* amorphous In-Ga-Zn oxide (In:Ga:Zn = 3:2:1), O atom (of a hydroxyl; neighbours Ga at 1.95 Å (which has 4 O), In at 2.20 Å (5 O), In at 2.35 Å (6 O); H at 0.990 Å; 0.99 Å from the defect) at interstitial H (charge +1; as a hydroxyl; nearest metals Ga at 2.4 Å, In at 2.5 Å, In at 2.8 Å, In at 2.9 Å and In at 3.0 Å), 1 eV broadening, energy scale calibrated to ZnO's measured peak: r2SCAN with half a core hole (remark: such values missed their lab check; a learned potential made the glass) onset of the O K-edge absorption (where the cross-section reaches 0.25 Mb) 533.86 eV, centroid of the O K-edge absorption (over 528 to 548 eV) 540.31 eV, peak energy of the O K-edge absorption (the only peak) 539.9 eV
* In-Ga-Zn oxide (amorphous, 1:1:2 metal atomic ratio), O atom (neighbours In at 2.04 Å (which has 5 O), In at 2.12 Å (6 O), In at 2.23 Å (6 O), Zn at 2.25 Å (5 O); 3.05 Å from the defect) at an O vacancy (charge +2; the missing O was bonded to 2 In, 1 Ga and 1 Zn; nearest metals In at 2.3 Å, Zn at 2.5 Å, Ga at 2.8 Å, In at 2.8 Å and Ga at 3.0 Å), broadened by 1 eV, energy scale aligned to the experimental peak of ZnO: r2SCAN with half a core hole (remark: such values missed their lab check; a learned potential made the glass) onset of the O K-edge absorption (where the cross-section reaches 0.25 Mb) 530.77 eV, centroid of the O K-edge absorption (over 528 to 548 eV) 538.36 eV, peak energy of the O K-edge absorption (1st of 3 peaks) 534.2 eV, peak energy of the O K-edge absorption (2nd of 3 peaks) 537.7 eV, peak energy of the O K-edge absorption (3rd of 3 peaks) 540.8 eV
* amorphous indium zinc oxide with an atomic In:Zn ratio of 1:5, O atom (neighbours Zn at 1.95 Å (which has 4 O), Zn at 1.99 Å (4 O), Zn at 1.99 Å (4 O), Zn at 2.05 Å (5 O)), quenched sample no. 5, free of defects, convolved with a 1 eV broadening function, energies calibrated on the observed peak of ZnO: r2SCAN with half a core hole (remark: such values missed their lab check; a learned potential made the glass) onset of the O K-edge absorption (where the cross-section reaches 0.25 Mb) 532.00 eV, centroid of the O K-edge absorption (over 528 to 548 eV) 539.06 eV, peak energy of the O K-edge absorption (1st of 4 peaks) 535.1 eV, peak energy of the O K-edge absorption (2nd of 4 peaks) 537.5 eV, peak energy of the O K-edge absorption (3rd of 4 peaks) 543.8 eV, peak energy of the O K-edge absorption (4th of 4 peaks) 547.0 eV
* amorphous indium gallium oxide with an atomic In:Ga ratio of 1:1, O atom (of a hydroxyl; neighbours Ga at 1.92 Å (which has 4 O), Ga at 1.98 Å (4 O); H at 0.977 Å; 0.98 Å from the defect) at interstitial H (charge +1; as a hydroxyl; nearest metals Ga at 2.4 Å, Ga at 2.5 Å, Ga at 2.5 Å, Ga at 2.6 Å and In at 3.2 Å), broadened by 1 eV, energy scale aligned to the experimental peak of ZnO: r2SCAN with half a core hole (remark: such values missed their lab check; a learned potential made the glass) onset of the O K-edge absorption (where the cross-section reaches 0.25 Mb) 534.32 eV, centroid of the O K-edge absorption (over 528 to 548 eV) 540.26 eV, peak energy of the O K-edge absorption (the only peak) 540.1 eV